At the r²SCAN+rVV10 with HSE06 band edges level, Pm3̄m YZn (110)/P4̄m2 CdZnTe₂ (112) [zincblende (110)] (remark: this method failed a lab check: a barrier's change between two metals on one substrate) shows a ΦBn of 0.43 eV and a ΦBp of 1.10 eV. At the r²SCAN+rVV10 with HSE06 band edges level, Fm3̄m Co₂FeAl (110)/P4̄m2 Ga₂AsP (100) [zincblende (110)] (remark: this method failed a lab check: a barrier's change between two metals on one substrate) shows a ΦBn of 0.69 eV and a ΦBp of 1.07 eV. According to r²SCAN+rVV10 with HSE06 band edges, an Au (111)/CaO (001) stack has a ΦBn of 3.51 eV. At the r²SCAN+rVV10 with HSE06 band edges level, Fm-3m TbAs(100) on F-43m GaP(110) (remark: this method failed a lab check: a barrier's change between two metals on one substrate; 4f levels left out) shows a ΦBn of 1.18 eV and a ΦBp of 1.03 eV. According to r²SCAN with HSE06 band edges, the RhO₂/BAs (110) interface (remark: this method failed its lab check) has a ΦBn of 1.35 eV and a ΦBp of 0.41 eV. According to r²SCAN with HSE06 band edges, MgAg on F-terminated diamond(001) (remark: this method failed its lab check) has a ΦBn of 0.46 eV and a ΦBp of 4.84 eV. At the r²SCAN+rVV10 with HSE06 band edges level, R3̄m Sb (0001)/P2₁ HfZrO₄ (001) [ferroelectric hafnia (100)] (remark: this method failed a lab check: a barrier's change between two metals on one substrate) shows a ΦBn of 1.71 eV and a ΦBp of 4.01 eV. At the r²SCAN+rVV10 with HSE06 band edges level, a Pd (001)/Nb₂O₅ (111) stack shows a ΦBn of 0.97 eV.